Crystal & Symmetry & Method & Remark & Result \\
\hline
trigonal FeSb$_2$O$_6$ & P-31m & PET-OMat-S (machine-learned potential) & - & shear modulus (Hill average) 47.72 GPa; Young's modulus (Hill average) 125.6 GPa; elastic constant C11 251.4 GPa; elastic constant C12 129.8 GPa; elastic constant C13 55.33 GPa; elastic constant C33 129.7 GPa \\
trigonal AlB$_7$P$_6$As$_2$ & P3m1 & MACE-MPA-0 (machine-learned potential) & - & shear modulus (Hill average) 59.14 GPa; Young's modulus (Hill average) 153.2 GPa; elastic constant C11 222.3 GPa; elastic constant C12 77.76 GPa; elastic constant C13 78.19 GPa; elastic constant C33 207.8 GPa \\
RbInAsH & P63mc & vdW-DF3-opt1 & - & shear modulus (Hill average) 18.89 GPa; Young's modulus (Hill average) 46.79 GPa; elastic constant C11 64.87 GPa; elastic constant C12 26.62 GPa; elastic constant C13 16.22 GPa \\
tetragonal Ru$_8$W & I4/mmm & MACE-MPA-0 (machine-learned potential) & - & shear modulus (Hill average) 186.2 GPa; Young's modulus (Hill average) 470.2 GPa; elastic constant C11 603.7 GPa; elastic constant C12 149.5 GPa; elastic constant C13 238.9 GPa; elastic constant C33 506.1 GPa \\
tetragonal NiCoFe$_2$ & P4/mmm & EAM (force field) & doubtful: it relaxed to a cell whose proportions differ from the given one's by over 8% & shear modulus (Hill average) 54.22 GPa; Young's modulus (Hill average) 145.8 GPa; elastic constant C11 177.3 GPa; elastic constant C12 145.8 GPa; elastic constant C13 146.4 GPa; elastic constant C33 177.8 GPa \\
Ru2CoNiAl4 & I-4m2 & SevenNet-0 (machine-learned potential) & - & shear modulus (Hill average) 44.27 GPa; Young's modulus (Hill average) 122.5 GPa; highest zone-centre vibration of the computed cell 349.9 cm⁻¹; energy relative to the P4/mmm order with 100% unlike pairs -1.057 meV/atom; Poisson's ratio (Hill average) 0.383; longitudinal speed of sound in a polycrystal 5.812 km/s \\
tetragonal NbZrSi$_2$P$_2$ & P4mm & PET-OMAD-S (machine-learned potential) & - & shear modulus (Hill average) 90.75 GPa; Young's modulus (Hill average) 224.9 GPa; elastic constant C11 251.5 GPa; elastic constant C12 89.57 GPa; elastic constant C13 77.86 GPa; elastic constant C33 301.6 GPa \\
orthorhombic CoMoTi$_4$ & Cmmm & MACE-MPA-0 (machine-learned potential) & - & shear modulus (Hill average) 44.63 GPa; Young's modulus (Hill average) 121.0 GPa; Poisson's ratio (Hill average) 0.355; longitudinal speed of sound in a polycrystal 5.616 km/s; transverse speed of sound in a polycrystal 2.660 km/s; elastic Debye temperature 359.7 K \\
tetragonal PtCo$_2$Fe$_4$Mn & I4/mmm & MACE-MPA-0 (machine-learned potential) & - & shear modulus (Hill average) 45.38 GPa; Young's modulus (Hill average) 125.8 GPa; elastic constant C11 210.8 GPa; elastic constant C12 160.4 GPa; elastic constant C13 184.0 GPa; elastic constant C33 184.3 GPa \\
BaIr2Sn5 & Immm & MACE-MPA-0 (machine-learned potential) & - & shear modulus (Hill average) 16.05 GPa; Young's modulus (Hill average) 44.40 GPa; Poisson's ratio (Hill average) 0.384; longitudinal speed of sound in a polycrystal 3.043 km/s; transverse speed of sound in a polycrystal 1.322 km/s; elastic Debye temperature 151.6 K \\
hexagonal SnTi$_2$ & P6$_3$/mmc & r2SCAN & - & shear modulus (Hill average) 67.11 GPa; Young's modulus (Hill average) 170.3 GPa; elastic constant C11 225.6 GPa; elastic constant C12 105.1 GPa; elastic constant C13 45.47 GPa; elastic constant C33 263.9 GPa \\
tetragonal Cd$_2$GeSe$_4$ & I-42m & PBEsol & - & shear modulus (Hill average) 13.40 GPa; Young's modulus (Hill average) 34.88 GPa; elastic constant C11 43.19 GPa; elastic constant C12 17.14 GPa; elastic constant C13 26.08 GPa \\
tetragonal Ga$_4$CoMn$_3$ & P4/mmm & MACE-MPA-0 (machine-learned potential) & - & shear modulus (Hill average) 59.81 GPa; Young's modulus (Hill average) 154.4 GPa; elastic constant C11 200.1 GPa; elastic constant C12 60.36 GPa; elastic constant C13 105.7 GPa; elastic constant C33 166.0 GPa \\
tetragonal AgRuW$_2$ & P4/mmm & PET-OMat-S (machine-learned potential) & - & shear modulus (Hill average) 103.1 GPa; Young's modulus (Hill average) 271.3 GPa; elastic constant C11 317.6 GPa; elastic constant C12 250.2 GPa; elastic constant C13 180.9 GPa; elastic constant C33 353.6 GPa \\
Hg3Zn2S5 & R3m & Stillinger-Weber (force field) & - & shear modulus (Hill average) 27.60 GPa; Young's modulus (Hill average) 74.55 GPa; elastic constant C11 126.2 GPa; elastic constant C12 63.61 GPa; elastic constant C13 60.49 GPa; elastic constant C33 125.7 GPa \\
ZnAl2HfN4 & Pm & MACE-MPA-0+D3(BJ) (machine-learned potential) & - & shear modulus (Hill average) 79.62 GPa; Young's modulus (Hill average) 207.1 GPa; Poisson's ratio (Hill average) 0.300; longitudinal speed of sound in a polycrystal 6.722 km/s; transverse speed of sound in a polycrystal 3.590 km/s; elastic Debye temperature 523.1 K \\